Calculated properties

With PBEsol, we obtain for LiTaO2 (space group R3m) a bulk modulus B of 167 GPa.
With r2SCAN+U, we obtain for Sr₁₆Co₇PtMo₈O₄₈ (space group P1̄) a bulk modulus B of 142 GPa.
With r2SCAN+rVV10, we obtain for K₂LiTe (potassium lithium telluride) (space group R3m) a bulk modulus B of 11 GPa.
Calculations on Mo₄NiGe₃ (molybdenum nickel germanide) (space group I4/mcm) with r2SCAN yield a bulk modulus B of 225 GPa.
With r2SCAN, we obtain for Ba2SrVO4N (space group P21/c) a bulk modulus B of 78 GPa.
Calculations on Hf9N10H2 (space group P-1) with r2SCAN yield a bulk modulus B of 236 GPa.
Calculations on Mo₃Ni₂₀B₆ (molybdenum nickel boride) (space group C2/m) with r2SCAN yield a bulk modulus B of 245 GPa.
With r2SCAN, we obtain for HfV₂C₂ (hafnium vanadium carbide) (space group R3̄m) a bulk modulus B of 224 GPa.
With r2SCAN, we obtain for Mg24Zn7RuO32 (space group Pm-3m) a bulk modulus B of 175 GPa.
With r2SCAN, we obtain for Mg₅Ta₄O₁₅ (magnesium tantalum oxide) (space group P3) a bulk modulus B of 184 GPa.
When V2O5 (Pmmn) is measured, the bulk modulus is 50 GPa. With r2SCAN+D4, we obtain for V₂O₅ (vanadium oxide) (space group C2/m) a bulk modulus B of 31 GPa.
With r2SCAN, we obtain for intermetallic CoNi₈Cu₆ (space group I4/m) a bulk modulus B of 193 GPa.
With r2SCAN, we obtain for MgTi₃₆InSi₁₆N₁₈ (space group Amm2) a bulk modulus B of 187 GPa.
Calculations on Rb₈Ce₂GdTaS₁₂ (space group C2) with r2SCAN+rVV10 yield a bulk modulus B of 37 GPa.
Calculations on SiTeO₅ (space group C2/c) with r2SCAN yield a bulk modulus B of 108 GPa.
Calculations on La₂(O₂)₃ (space group R3̄c) with r2SCAN yield a bulk modulus B of 108 GPa.